DFT results

compound	space group	case	method	remark	result	measured
InGaSb2	Pmc21	(110) surface, 3.9 Å film	DFT-PBEsol	-	calculated bandgap energy 1.17 eV	bulk Ga0.5In0.5Sb (alloy, F-43m): band gap = 0.34 eV
Cu₂NiSiO₅	C2/m, no. 12	-	DFT-PBEsol	doubtful	formation energy from the elements -1.28 eV atom⁻¹	-
Cr₃Ni₁₂Zn	P4/mmm, no. 123	Pd dopant on a Ni site (site 1 of 5), 8.33% Pd doping	DFT (LDA)	-	D(E) averaged from about 0.4 eV below to about 0.4 eV above E_F 1.248 states/eV per atom; spin polarisation in the vicinity of the Fermi level 49.29 %; total magnetic moment per cell 5.012 Bohr magnetons; max. atomic spin moment m_s 2.527 Bohr magnetons	-
TiNbRu₂	P4/mmm, no. 123	neutral Ti on the Nb site, 32-site supercell, all Δμ = 0 relative to the elemental phases	DFT (r2SCAN)	-	formation energy -1.25 eV	-
Bi₃O₄Br	P4/mmm, no. 123	neutral Br monovacancy, supercell size: 32 atoms	hybrid DFT (HSE06)	-	calculated largest eigenvalue gap in the neighborhood of the Fermi level 1.648 eV; calculated highest occupied to lowest unoccupied eigenvalue gap 0.000 eV	-
AuSn₂Sb	R3̄m, no. 166	(112̄0) slab, 4.2 Å thick film	DFT (LDA)	doubtful: it includes the strain energy of another functional's geometry	surface formation energy 0.68 J/m2	-
Co₃PtNi₃	P6₃/m, no. 176	(0001) slab, 6.1 Å thick film	HSEsol	doubtful: it includes the strain energy of another functional's geometry	surface formation energy 1.70 J/m2	-
Ba₂Ag₆In	P3̄m1, no. 164	-	DFT-PBEsol	doubtful	elastic tensor component C33 77.35 GPa	-
Zr₄BN₂	Cmcm, no. 63	F dopant on a N site, site fraction 1/12	SevenNet-0 (machine-learned potential)	-	substitutional energy -0.08 eV	-
Au5Ag	P4/mmm	Mg substituting for Ag, 1 in 4	DFT (r2SCAN)	-	substitutional energy -1.16 eV	-
A15 Nb₃Al	Pm3̄n, no. 223	Lu dopant on a Nb site, 8.33% Lu doping	DFT-PBEsol	-	D(E) averaged from about 0.4 eV below to about 0.4 eV above E_F 1.174 states/eV per atom	-
TaPdZn₂	P4/mmm, no. 123	-	r²SCAN+SOC	-	D(E) averaged from about 0.2 eV below to about 0.2 eV above E_F 0.398 states/eV per atom; mean Fermi velocity ⟨v_F⟩ 5.730 10⁵ m/s	-
SrMg2Ag4	-	(100) film, about 11 Å thick (on the ordered crystal's own axes)	vdW-DF2	doubtful	D(E) averaged from about 0.2 eV below to about 0.2 eV above E_F 0.418 states/eV per atom	-
InAl₂PSb₂	P3m1, no. 156	(112̄0) slab, 10.7 Å thick film	MS-B86bl	-	E_vac − E_VBM 4.78 eV	-
Mg9Zr3Zn2Cu22	Cm	close pair	DFT (r2SCAN)	-	D(E) averaged from about 0.4 eV below to about 0.4 eV above E_F 0.389 states/eV per atom; energy of the pair relative to the two isolated defects 0.101 eV	-
RbZnP	P6̄m2, no. 187	(112̄0) slab, 6.1 Å thick film	HISS+SOC	doubtful: it includes the strain energy of another functional's geometry	surface formation energy 0.49 J/m2	-
RaSrHfSnO₆	F4̄3m, no. 216	K dopant on a Ra site, site fraction 1/4	DFT (r2SCAN)	-	lattice constant a 8.264 Å; ⟨d_NN⟩ (dopant site, 12-fold coordination) 2.938 Å; relative change in volume per atom -0.673 %	-
AgBrCl	Cm	sheet, 3 layers	optB86b-vdW	doubtful	work function 6.40 eV	-
Ti₈Al	I4/mmm, no. 139	Hf dopant on a Ti site (next to 2 Al and 10 Ti), site fraction 1/24	hybrid DFT (HSE06)	-	D(E) averaged from about 0.4 eV below to about 0.4 eV above E_F 0.750 states/eV per atom	-
LaNiAl	P21/c	Cd substituting for Al, 1 in 8	r²SCAN+SOC	-	D(E) averaged from about 0.4 eV below to about 0.4 eV above E_F 0.564 states/eV per atom	-
CaRhSi	P4/nmm	In substituting for Si, 1 in 8	DFT-PBEsol	-	substitutional energy 1.12 eV	-
B2 YRh	-	-	DFT-PBEsol	-	Voigt-Reuss-Hill Poisson ratio ν_VRH 0.376; aggregate compressional wave velocity V_P 4.487 km/s; polycrystalline transverse sound velocity 1.998 km/s; elastic Debye temperature θ_D 250.0 K	-
scheelite-type NaReO₄	-	(001) slab, 8.7 Å thick film	DFT-PBEsol	-	surface formation energy 0.19 J/m2	-
Fe₃Co₂Pt₃Ni₄	Pm, no. 6	neutral Co monovacancy (next to 4 Fe, 5 Ni and 3 Pt), supercell size: 24 atoms	hybrid DFT (HSE06)	-	D(E) averaged from about 0.4 eV below to about 0.4 eV above E_F 0.285 states/eV per atom; spin polarisation in the vicinity of the Fermi level -26.95 %; max. atomic spin moment m_s 3.523 Bohr magnetons	-